According to ωB97X-D3(BJ), gaseous SF6⁺ (doublet, in loosely held pieces, cation of: sulfur hexafluoride) has a shortest d(S–F) of 1.501 Å.
According to optB88-vdW//rev-vdW-DF2, the reaction 5/2 [Al(N(CH3)2)3]2(g) + TiI4(g) → TiAl(s) + 4 Al(N(CH3)2)2I(g) + 7/2 HN(CH3)2(g) + 7/2 CH3NCH2(g) (remark: this method missed its lab check, putting depositions too far uphill) has a reaction energy from total electronic energies of 11.07 eV, a ΔG_rxn (200 °C, each gas at 1 bar) of 4.05 eV, a ΔG_rxn (300 °C, each gas at 1 bar) of 2.69 eV and a ΔG_rxn (400 °C, each gas at 1 bar) of 1.34 eV.
According to RPBE, SiH3 adsorbed on bare W(110) (coverage 0.88 per nm², intact) (remark: partly dissociated, with a bond stretched by over 18%) has a shortest Si_ads–W_surf bond distance of 2.52 Å.
At the HSE06 on r2SCAN geometries level, an O atom (bonded to 3 In and 1 Zn; 2.70 Å from the defect) at an O vacancy holding one H (charge -1; as H on metal; the missing O was bonded to 4 In; nearest metals In at 1.9 Å, In at 2.0 Å, In at 2.5 Å, In at 2.7 Å and Ga at 3.6 Å) in a-InGaZnO4 at a low density of 5.53 g/cm³ (remark: such values missed their lab check; a learned potential made the glass; metals trap two of the electrons, and in HSE06 such forms are almost never as stable as charge +1; includes a lasting rearrangement of the glass) shows a ¹⁷O QCC (C_Q) of 0.76 MHz.
At the a mean-field microkinetic model on optB88-vdW//rev-vdW-DF2 (worse than guessing on published processes) level, three-step thermal ALD of Ru on the Ru(0001) surface with sequential RuCl4, HI and H2 exposures (doses: 10 Pa for 2 s then 100 Pa for 10 s then 100 Pa for 10 s, with 5 s purges) (remark: this model missed its lab check; unlimited, CVD-like growth from an endless supply of gas) shows a net GPC (Ru, 300 °C) of 2.6 atoms/nm² and a net GPC (Ru, 400 °C) of 23 atoms/nm².
At the r2SCAN+rVV10 level, a Si_2O≡Si• defect near the interface of the Al-doped HfO2/SiO2/Si(001) stack (0.5 Å into the Si from interface 1, the upper (001) face of Si against SiO2, total charge 0, reaction: Si• + H2 → Si-H + H) (remark: one path at one site in one model; the end is hardly a minimum; the same calculation in HSE06 missed its lab check) shows a relative energy of the final state (zero: separated neutral dangling bond and H2 gas molecule) of 0.85 eV.
According to a collision-limit estimate on CCSD(T)//PBE0-D3(BJ), the gas-phase reaction HfI2 → HfI + I (remark: not checked against measurements; spin-orbit coupling is treated only roughly) has an upper-bound log10 k(p→∞) at 200 °C, with k in s⁻¹ of -25.2, an upper-bound log10 k(p→∞) at 300 °C, with k in s⁻¹ of -17.9 and an upper-bound log10 k(p→∞) at 400 °C, with k in s⁻¹ of -12.7.
At the optB88-vdW//rev-vdW-DF2 level, a (10-10)-oriented TaSi2 surface [P6422, #181] (outer planes as cut: Ta2/Si/Si2/Ta at depths of 0.0/0.8/1.4/2.1 Å) (remark: not checked against measurements) shows a workfunction of 4.29 eV. When TaSi2 (P6222) is measured, the work function is 4.71 eV (298 K).
At the PBEsol level, Mn-doped Σ9 (114)[1-10] symmetric tilt grain boundary of fcc Ir (areal solute density 1/1.25 nm⁻²) (remark: the same calculation in r2SCAN missed its lab check) shows an E_seg at the most favorable segregation site, relative to a substitutional site in bulk Ir (negative if bound) of -0.06 eV.
According to PBEsol on r2SCAN+rVV10 geometries, a wurtzite-type Al0.67Sc0.33N(0001) capacitor with Al-terminated RhAl(001) electrodes at zero bias (8 cation layers thick, ordered alloy with zigzag minority-cation chains, CsCl-type RhAl strained to match the film, abrupt interfaces, single domain) (remark: the same calculation in HSE06 missed its lab check; the electrode is strained by up to 5.3%; a band edge may be pinned at the Fermi level) has an electron Schottky barrier height with polarization pointing away from the interface of 0.24 eV, an electron Schottky barrier height with polarization pointing toward the interface of 1.24 eV, a Schottky barrier for holes ΦBp (P away from the contact) of 2.71 eV and a hole Schottky barrier height with polarization pointing toward the interface of 1.70 eV.
At the LAK on r2SCAN geometries level, an O atom (bonded to 1 In and 2 Ga; 3.00 Å from the defect) at an O vacancy (charge +2; the missing O was bonded to 1 In, 1 Ga and 1 Zn; nearest metals In at 2.8 Å, Zn at 2.9 Å, Ga at 3.1 Å, In at 3.3 Å and Ga at 3.5 Å) in amorphous In-Ga-Zn oxide (In:Ga:Zn = 2:3:1) (remark: such values missed their lab check; a learned potential made the glass; includes a lasting rearrangement of the glass) shows a ¹⁷O QCC (C_Q) of 6.05 MHz.
At the r2SCAN on r2SCAN+rVV10 geometries level, an S atom (bonded to H and C, and to Hf of the surface; donating an H bond to O) of intact adsorbed BuSH on hydroxylated (-111) surface of monoclinic HfO2 with 2.3 terminal and 2.3 bridging OH groups per nm² (areal coverage of 0.76 per square nanometer) shows an atoms-in-molecules (AIM) charge on S in the ground state of -0.17 e, a Bader charge of S with the core hole (hole charge included) of -0.14 e and a screening electrons gained by the adsorbate with the core hole (Bader count, which overstates charge transfer) of 0.21.